Relaxed structures from a DFT study of interstitial Na at the 90° Shockley partial in Si (Fd-3m)

They can include metastable forms and reference structures, such as a clean host or a free molecule. Learned potentials proposed many of the starting structures, and made any amorphous part.

The defect in the dipole's cell (NaSi576, charge +3), relaxed in r2SCAN:
577
Lattice="18.8602 -18.9094 0.0129 21.0645 18.9094 -0.0214 0 0 15.3992" pbc="T T T"
Si 19.644 -16.149 0.018
Si 21.836 -15.35 0.02
Si 15.073 -12.993 0.014
Si 21.738 -12.99 0.014
Si 17.294 -12.203 0.016
Si 23.926 -12.163 0.012
Si 10.552 -9.856 0.016
Si 17.258 -9.836 0.012
Si 23.899 -9.819 0.009
Si 19.483 -9.057 0.011
Si 19.509 -6.695 0.012
Si 26.13 -6.697 0.001
Si 8.264 -5.886 0.01
Si 15.068 -5.897 0.005
Si 21.735 -5.914 0.008
Si 28.346 -5.93 0.022
Si 21.827 -3.555 0.011
Si 28.394 -3.581 0.034
Si 15.164 -3.531 0.005
Si 3.689 -2.76 0.02
Si 17.435 -2.759 0.005
Si 24.059 -2.786 0.004
Si 17.729 -0.407 0.014
Si 1.092 0.396 0.029
Si 19.964 0.397 -0.005
Si 20.253 2.748 0.006
Si 34.032 2.706 0.017
Si 7.342 2.787 0.002
Si 13.744 2.891 0.017
Si 22.5 3.546 0.005
Si 29.335 3.513 0.047
Si 15.952 3.603 0.007
Si 36.241 3.552 0.005
Si 16.017 5.939 0.01
Si 22.616 5.906 0.004
Si 29.36 5.891 0.017
Si 18.227 6.707 0.003
Si 24.859 6.682 0.006
Si 31.623 6.655 -0.002
Si 24.895 9.05 0.004
Si 11.645 9.06 -0.008
Si 18.253 9.055 0.006
Si 13.852 9.824 0.025
Si 20.461 9.846 -0.001
Si 27.13 9.83 0.014
Si 20.429 12.205 -0.003
Si 27.108 12.205 0.001
Si 16.031 12.93 -0.01
Si 22.639 12.992 -0.004
Si 22.543 15.354 -0.007
Si 18.12 16.131 -0.011
Si 3.354 -0.4 0.081
Si 7.633 0.424 0.073
Si 13.831 12.158 0.058
Si 30.618 -2.859 0.155
Si 13.347 0.61 0.263
Si 31.253 -0.64 0.677
Si 11.134 0.613 1.255
Si 33.419 -0.618 1.681
Si 11.719 -3.427 1.806
Si 10.578 2.863 1.76
Si 16.33 -16.144 1.944
Si 18.534 -15.344 1.944
Si 18.422 -12.986 1.938
Si 25.024 -12.961 1.923
Si 13.899 -12.253 1.937
Si 20.631 -12.199 1.936
Si 13.892 -9.861 1.929
Si 20.595 -9.841 1.933
Si 27.188 -9.82 1.908
Si 16.13 -9.064 1.939
Si 29.408 -9.096 1.926
Si 9.434 -9.04 1.944
Si 22.804 -9.046 1.934
Si 29.403 -6.776 1.934
Si 16.162 -6.687 1.942
Si 22.83 -6.693 1.933
Si 9.438 -6.637 1.93
Si 18.407 -5.911 1.938
Si 25.047 -5.916 1.926
Si 11.688 -5.826 1.869
Si 25.132 -3.564 1.931
Si 4.839 -3.537 1.949
Si 18.508 -3.545 1.943
Si 33.768 -2.915 1.934
Si 20.756 -2.757 1.935
Si 14.054 -2.704 1.909
Si 21.014 -0.401 1.924
Si 27.585 -0.438 1.888
Si 23.272 0.397 1.892
Si 37.727 0.406 1.919
Si 23.603 2.745 1.923
Si 4.079 2.759 1.934
Si 16.964 2.754 1.938
Si 32.741 3.388 1.927
Si 19.188 3.543 1.934
Si 25.893 3.505 1.936
Si 6.233 3.605 1.905
Si 12.713 3.727 1.921
Si 32.724 5.804 1.921
Si 19.298 5.901 1.931
Si 25.983 5.88 1.924
Si 12.735 6.034 1.932
Si 14.951 6.736 1.935
Si 21.521 6.696 1.929
Si 8.345 6.766 1.863
Si 28.268 9.038 1.94
Si 14.956 9.065 1.947
Si 21.56 9.058 1.928
Si 17.158 9.842 1.931
Si 23.784 9.845 1.927
Si 17.125 12.186 1.931
Si 23.762 12.211 1.924
Si 19.319 12.985 1.924
Si 25.985 13.006 1.927
Si 19.219 15.339 1.917
Si 21.408 16.141 1.917
Si 21.095 18.502 1.927
Si 31.599 -6.013 2.021
Si 27.35 -2.795 1.957
Si 7.064 -2.71 1.956
Si 14.525 -0.376 2.01
Si 4.485 0.411 2
Si 16.741 0.398 1.963
Si 30.388 2.65 2.03
Si 28.244 6.641 1.97
Si 31.584 -3.688 2.095
Si 6.796 -0.344 2.107
Si 29.847 0.307 2.345
Si 11.233 -0.345 3.461
Si 34.279 0.346 3.698
Si 9.472 3.68 3.696
Si 26.09 -9.073 3.839
Si 12.776 -9.033 3.846
Si 12.791 -6.634 3.825
Si 10.66 -2.652 3.754
Si 24.289 -0.408 3.826
Si 36.585 -0.417 3.79
Si 1.114 0.404 3.849
Si 26.507 0.376 3.783
Si 33.99 2.709 3.83
Si 13.684 2.78 3.828
Si 36.216 3.536 3.835
Si 22.629 5.907 3.85
Si 9.45 6.005 3.766
Si 24.873 6.688 3.848
Si 24.913 9.064 3.847
Si 20.42 12.195 3.85
Si 27.151 12.253 3.848
Si 22.629 12.983 3.847
Si 22.525 15.342 3.842
Si 18.119 16.144 3.84
Si 19.65 -16.146 3.87
Si 21.84 -15.345 3.87
Si 15.065 -13.007 3.858
Si 21.733 -12.991 3.862
Si 17.289 -12.213 3.86
Si 23.928 -12.197 3.857
Si 10.548 -9.871 3.863
Si 23.889 -9.852 3.856
Si 17.26 -9.846 3.858
Si 19.485 -9.062 3.857
Si 19.517 -6.7 3.857
Si 26.092 -6.744 3.852
Si 28.308 -6.043 3.854
Si 15.05 -5.873 3.864
Si 21.741 -5.908 3.856
Si 8.326 -5.806 3.864
Si 28.328 -3.736 3.866
Si 21.843 -3.551 3.853
Si 34.828 -3.62 3.889
Si 15.122 -3.496 3.871
Si 8.315 -3.392 3.854
Si 3.665 -2.769 3.865
Si 24.069 -2.763 3.85
Si 17.412 -2.747 3.868
Si 3.343 -0.408 3.871
Si 17.709 -0.395 3.927
Si 13.427 0.422 3.902
Si 19.975 0.395 3.881
Si 20.265 2.748 3.858
Si 26.983 2.701 3.881
Si 7.297 2.89 3.857
Si 22.514 3.542 3.851
Si 15.899 3.551 3.857
Si 29.359 5.821 3.915
Si 15.993 5.905 3.86
Si 31.61 6.634 3.854
Si 18.209 6.684 3.853
Si 11.644 6.771 3.852
Si 18.242 9.037 3.853
Si 11.639 9.091 3.859
Si 13.859 9.814 3.878
Si 20.45 9.835 3.853
Si 27.152 9.862 3.858
Si 13.845 12.138 3.912
Si 16.028 12.948 3.865
Si 30.466 -2.88 4.029
Si 29.32 3.421 3.979
Si 7.706 0.6 4.122
Si 29.903 -0.637 4.556
Si 9.908 0.603 5.123
Si 27.682 -0.619 5.527
Si 10.447 2.847 5.628
Si 11.709 -3.438 5.739
Si 33.419 -0.435 5.717
Si 37.71 0.397 5.708
Si 8.359 6.746 5.715
Si 21.112 18.51 5.744
Si 16.302 -16.153 5.786
Si 18.513 -15.357 5.791
Si 18.411 -12.995 5.789
Si 25.023 -12.946 5.796
Si 13.94 -12.206 5.782
Si 20.622 -12.21 5.788
Si 20.585 -9.851 5.786
Si 13.913 -9.83 5.77
Si 27.194 -9.83 5.761
Si 22.794 -9.063 5.779
Si 29.401 -9.066 5.794
Si 9.431 -9.049 5.789
Si 16.148 -9.05 5.781
Si 16.177 -6.681 5.778
Si 22.814 -6.714 5.782
Si 29.398 -6.744 5.803
Si 9.436 -6.649 5.785
Si 31.604 -6.003 5.845
Si 18.42 -5.908 5.78
Si 25.025 -5.947 5.776
Si 11.681 -5.835 5.763
Si 4.824 -3.552 5.781
Si 25.084 -3.611 5.78
Si 18.527 -3.547 5.78
Si 27.294 -2.902 5.771
Si 20.776 -2.754 5.78
Si 33.708 -2.798 5.784
Si 7.035 -2.711 5.77
Si 14.013 -2.699 5.818
Si 21.06 -0.402 5.791
Si 4.327 0.406 5.822
Si 16.576 0.404 5.848
Si 23.298 0.402 5.773
Si 16.95 2.748 5.786
Si 4.082 2.771 5.783
Si 23.599 2.753 5.781
Si 19.184 3.536 5.778
Si 25.871 3.529 5.784
Si 32.861 3.51 5.785
Si 6.243 3.627 5.801
Si 12.659 3.582 5.754
Si 12.703 5.927 5.763
Si 19.297 5.897 5.778
Si 25.975 5.895 5.78
Si 32.784 5.883 5.774
Si 14.916 6.694 5.785
Si 21.523 6.687 5.775
Si 28.23 6.663 5.809
Si 14.938 9.035 5.801
Si 21.56 9.05 5.775
Si 28.262 9.049 5.786
Si 17.148 9.812 5.778
Si 23.785 9.833 5.774
Si 17.127 12.155 5.776
Si 23.758 12.2 5.769
Si 19.314 12.985 5.772
Si 25.979 12.992 5.771
Si 19.221 15.345 5.768
Si 21.413 16.145 5.768
Si 31.581 -3.681 5.903
Si 6.533 -0.377 5.883
Si 14.258 -0.337 5.948
Si 30.637 2.679 5.887
Si 31.237 0.375 6.181
Si 9.815 -0.378 7.308
Si 26.771 0.334 7.539
Si 10.411 -2.684 7.596
Si 24.448 -0.411 7.641
Si 34.525 0.371 7.601
Si 9.468 3.672 7.587
Si 9.441 5.995 7.642
Si 19.644 -16.149 7.716
Si 21.837 -15.35 7.719
Si 15.07 -12.994 7.713
Si 21.737 -12.99 7.713
Si 17.292 -12.202 7.715
Si 23.925 -12.163 7.711
Si 10.55 -9.865 7.716
Si 17.259 -9.835 7.711
Si 23.898 -9.82 7.708
Si 12.785 -9.053 7.696
Si 19.485 -9.054 7.71
Si 26.107 -9.04 7.685
Si 12.813 -6.669 7.674
Si 19.516 -6.69 7.711
Si 26.127 -6.699 7.701
Si 8.264 -5.886 7.709
Si 15.067 -5.899 7.704
Si 21.743 -5.904 7.707
Si 28.341 -5.933 7.722
Si 28.385 -3.587 7.732
Si 34.81 -3.635 7.686
Si 8.188 -3.513 7.698
Si 15.164 -3.532 7.704
Si 21.849 -3.542 7.709
Si 3.69 -2.759 7.719
Si 17.436 -2.759 7.704
Si 24.083 -2.754 7.701
Si 17.732 -0.408 7.712
Si 36.733 -0.411 7.661
Si 1.097 0.397 7.726
Si 19.969 0.396 7.692
Si 20.259 2.747 7.706
Si 27.026 2.694 7.667
Si 34.019 2.705 7.711
Si 7.342 2.787 7.702
Si 13.742 2.892 7.716
Si 29.333 3.433 7.743
Si 22.508 3.543 7.705
Si 15.95 3.603 7.706
Si 36.23 3.55 7.702
Si 29.365 5.83 7.72
Si 16.016 5.939 7.71
Si 22.62 5.903 7.704
Si 31.61 6.644 7.698
Si 11.647 6.738 7.683
Si 18.227 6.707 7.703
Si 24.864 6.678 7.706
Si 24.898 9.046 7.703
Si 11.644 9.06 7.691
Si 18.253 9.055 7.705
Si 13.851 9.825 7.726
Si 20.461 9.846 7.699
Si 27.132 9.826 7.713
Si 20.429 12.205 7.696
Si 27.109 12.203 7.701
Si 16.026 12.938 7.689
Si 22.64 12.993 7.695
Si 22.544 15.354 7.692
Si 18.11 16.132 7.689
Si 3.357 -0.399 7.779
Si 7.633 0.424 7.772
Si 13.828 12.159 7.76
Si 30.598 -2.851 7.86
Si 13.344 0.61 7.962
Si 31.139 -0.608 8.371
Si 11.132 0.613 8.956
Si 33.35 -0.608 9.36
Si 11.719 -3.428 9.505
Si 10.577 2.864 9.46
Si 16.331 -16.144 9.637
Si 18.534 -15.344 9.641
Si 18.422 -12.985 9.636
Si 25.024 -12.961 9.622
Si 13.898 -12.253 9.636
Si 20.632 -12.199 9.635
Si 13.892 -9.861 9.628
Si 20.596 -9.84 9.632
Si 27.187 -9.821 9.607
Si 16.131 -9.063 9.637
Si 29.407 -9.097 9.626
Si 9.433 -9.041 9.641
Si 22.805 -9.044 9.633
Si 29.401 -6.778 9.632
Si 16.163 -6.686 9.64
Si 22.832 -6.692 9.632
Si 9.438 -6.638 9.63
Si 18.409 -5.909 9.636
Si 25.048 -5.912 9.625
Si 11.688 -5.826 9.568
Si 25.137 -3.559 9.627
Si 4.84 -3.537 9.648
Si 18.513 -3.544 9.64
Si 33.75 -2.899 9.63
Si 20.762 -2.754 9.629
Si 14.053 -2.704 9.607
Si 21.035 -0.4 9.611
Si 27.611 -0.432 9.578
Si 23.303 0.391 9.557
Si 37.73 0.406 9.604
Si 23.62 2.74 9.618
Si 4.079 2.759 9.633
Si 16.963 2.754 9.635
Si 32.737 3.387 9.627
Si 19.188 3.543 9.63
Si 25.914 3.493 9.613
Si 6.233 3.605 9.605
Si 12.712 3.727 9.62
Si 32.723 5.802 9.618
Si 19.299 5.9 9.629
Si 25.99 5.87 9.621
Si 12.734 6.034 9.632
Si 14.95 6.736 9.634
Si 21.522 6.696 9.626
Si 8.345 6.765 9.563
Si 28.27 9.031 9.636
Si 14.955 9.064 9.646
Si 21.56 9.058 9.626
Si 17.158 9.842 9.628
Si 23.784 9.845 9.624
Si 17.124 12.186 9.625
Si 23.762 12.211 9.623
Si 19.319 12.985 9.621
Si 25.986 13.006 9.625
Si 19.219 15.339 9.612
Si 21.408 16.141 9.614
Si 21.096 18.502 9.62
Si 31.594 -6.009 9.723
Si 27.353 -2.788 9.657
Si 7.064 -2.71 9.655
Si 14.523 -0.376 9.708
Si 4.487 0.411 9.699
Si 16.739 0.398 9.658
Si 30.388 2.646 9.726
Si 28.251 6.631 9.656
Si 31.571 -3.682 9.794
Si 6.797 -0.344 9.806
Si 29.804 0.342 10.032
Si 11.232 -0.345 11.161
Si 34.295 0.344 11.353
Si 26.486 0.382 11.447
Si 9.472 3.68 11.396
Si 26.09 -9.072 11.539
Si 12.777 -9.031 11.545
Si 12.791 -6.632 11.523
Si 24.067 -2.763 11.545
Si 10.66 -2.652 11.453
Si 24.275 -0.407 11.516
Si 36.596 -0.416 11.474
Si 1.114 0.404 11.544
Si 34.004 2.707 11.517
Si 13.684 2.779 11.527
Si 22.514 3.541 11.537
Si 36.225 3.537 11.531
Si 22.628 5.907 11.546
Si 9.45 6.005 11.466
Si 24.873 6.688 11.538
Si 24.913 9.064 11.544
Si 20.421 12.194 11.547
Si 27.151 12.254 11.545
Si 22.629 12.983 11.545
Si 22.525 15.342 11.539
Si 18.121 16.143 11.534
Si 19.65 -16.146 11.567
Si 21.84 -15.345 11.569
Si 15.067 -13.006 11.555
Si 21.733 -12.991 11.561
Si 17.291 -12.212 11.559
Si 23.928 -12.197 11.557
Si 10.55 -9.868 11.561
Si 23.889 -9.852 11.555
Si 17.261 -9.846 11.557
Si 19.486 -9.062 11.556
Si 19.517 -6.699 11.556
Si 26.091 -6.744 11.55
Si 28.309 -6.045 11.553
Si 15.051 -5.872 11.562
Si 21.741 -5.908 11.554
Si 8.326 -5.805 11.563
Si 28.327 -3.738 11.562
Si 21.841 -3.551 11.551
Si 34.831 -3.622 11.57
Si 15.122 -3.495 11.569
Si 8.315 -3.391 11.554
Si 3.665 -2.769 11.563
Si 17.413 -2.746 11.564
Si 3.343 -0.408 11.569
Si 17.71 -0.395 11.619
Si 13.428 0.422 11.601
Si 19.976 0.395 11.564
Si 20.265 2.748 11.552
Si 26.987 2.703 11.577
Si 7.297 2.89 11.557
Si 15.899 3.551 11.555
Si 29.36 5.83 11.611
Si 15.993 5.904 11.559
Si 31.612 6.638 11.55
Si 18.209 6.684 11.551
Si 11.644 6.771 11.552
Si 18.242 9.037 11.55
Si 11.639 9.091 11.559
Si 13.859 9.813 11.577
Si 20.45 9.835 11.551
Si 27.151 9.863 11.55
Si 13.846 12.137 11.607
Si 16.029 12.946 11.559
Si 30.458 -2.864 11.733
Si 29.33 3.431 11.67
Si 7.705 0.6 11.822
Si 29.899 -0.61 12.252
Si 9.908 0.603 12.823
Si 27.597 -0.646 13.2
Si 10.447 2.847 13.328
Si 11.709 -3.437 13.438
Si 33.526 -0.462 13.392
Si 37.717 0.398 13.399
Si 8.359 6.747 13.415
Si 21.116 18.51 13.441
Si 16.306 -16.154 13.484
Si 18.516 -15.356 13.491
Si 18.412 -12.995 13.488
Si 25.023 -12.946 13.496
Si 13.95 -12.199 13.481
Si 20.622 -12.21 13.487
Si 20.583 -9.852 13.485
Si 13.917 -9.825 13.468
Si 27.195 -9.829 13.46
Si 22.792 -9.066 13.479
Si 29.402 -9.066 13.494
Si 9.432 -9.046 13.487
Si 16.15 -9.047 13.48
Si 16.177 -6.68 13.477
Si 22.809 -6.718 13.482
Si 29.401 -6.743 13.501
Si 9.436 -6.646 13.484
Si 25.02 -5.954 13.476
Si 31.609 -6.005 13.541
Si 18.419 -5.908 13.479
Si 11.682 -5.833 13.462
Si 4.824 -3.552 13.48
Si 25.071 -3.619 13.477
Si 18.523 -3.548 13.478
Si 27.285 -2.929 13.472
Si 20.77 -2.756 13.476
Si 33.726 -2.825 13.479
Si 7.035 -2.711 13.47
Si 14.015 -2.698 13.517
Si 21.036 -0.403 13.482
Si 4.324 0.406 13.522
Si 16.58 0.404 13.544
Si 23.264 0.409 13.451
Si 16.951 2.747 13.484
Si 4.081 2.771 13.483
Si 23.583 2.758 13.476
Si 19.184 3.536 13.474
Si 25.852 3.539 13.463
Si 32.905 3.527 13.482
Si 6.242 3.627 13.5
Si 12.659 3.581 13.454
Si 12.704 5.926 13.463
Si 19.296 5.897 13.477
Si 25.967 5.904 13.476
Si 32.794 5.896 13.47
Si 14.916 6.693 13.484
Si 21.523 6.687 13.472
Si 28.221 6.678 13.495
Si 14.939 9.034 13.499
Si 21.56 9.05 13.473
Si 28.259 9.061 13.483
Si 17.149 9.811 13.476
Si 23.785 9.833 13.471
Si 17.129 12.154 13.472
Si 23.757 12.2 13.468
Si 19.315 12.984 13.47
Si 25.979 12.992 13.469
Si 19.224 15.344 13.463
Si 21.415 16.145 13.465
Si 31.587 -3.681 13.591
Si 6.531 -0.377 13.583
Si 14.26 -0.337 13.647
Si 30.685 2.719 13.565
Si 31.381 0.363 13.805
Si 9.815 -0.377 15.008
Na 29.128 0.811 15.079
Si 10.411 -2.684 15.296
Si 26.582 0.311 15.26
Si 34.56 0.375 15.305
Si 9.468 3.672 15.287
Si 9.441 5.995 15.342
Si 12.788 -9.05 15.396
Si 26.109 -9.038 15.385
Si 12.814 -6.666 15.374
Si 34.824 -3.645 15.388
Si 8.188 -3.513 15.398
Si 24.319 -0.439 15.35
Si 36.761 -0.411 15.362
Si 26.961 2.719 15.371
Si 11.648 6.738 15.382
